Simulation summary

crystal	space group	method	result
Y4GeBiTe2	P2/m	r²SCAN+rVV10	total DOS at the Fermi energy calculated with SOC 0.27 per eV per atom
Ba2Pt6CuSi	R-3m	r2SCAN	total DOS at the Fermi energy calculated with SOC 0.41 per eV per atom
CoNi5Pt2	C2/m	r2SCAN	total DOS at the Fermi energy calculated with SOC 1.02 per eV per atom; atomization energy per atom with SOC 4.79 eV/atom
PaFeCoH6	P-6m2	r2SCAN	total DOS at the Fermi energy calculated with SOC 0.35 per eV per atom
YHfIr2	P4/mmm	r2SCAN	total DOS at the Fermi energy calculated with SOC 0.56 per eV per atom; atomization energy per atom with SOC 6.67 eV/atom
Ca2RhPtP2	Pmc21	r2SCAN	total DOS at the Fermi energy calculated with SOC 0.56 per eV per atom; atomization energy per atom with SOC 4.74 eV/atom
CaLa2PdPt2Sn3	Amm2	r2SCAN	total DOS at the Fermi energy calculated with SOC 0.36 per eV per atom
Sc2Pt4Ga3	C2/m	r2SCAN	total DOS at the Fermi energy calculated with SOC 0.26 per eV per atom
Y12Cu6Sn	Im-3	r2SCAN	total DOS at the Fermi energy calculated with SOC 0.75 per eV per atom
Ta4NbV	C2/m	r2SCAN	total DOS at the Fermi energy calculated with SOC 1.10 per eV per atom; atomization energy per atom with SOC 6.84 eV/atom
Hf2IrAl3	R-3m	r2SCAN	total DOS at the Fermi energy calculated with SOC 0.48 per eV per atom; atomization energy per atom with SOC 5.66 eV/atom
Y2Ag2Sn	P4/mbm	r2SCAN	total DOS at the Fermi energy calculated with SOC 0.50 per eV per atom